DFT results

Q: What does r²SCAN give for Fe₃Ni₆Ge (P2₁/m)?
A: The shortest Ni–Ge bond length is 2.39 Å, the Ni–Ni nearest-neighbor distance is 2.41 Å and the shortest Fe–Ni bond length is 2.45 Å.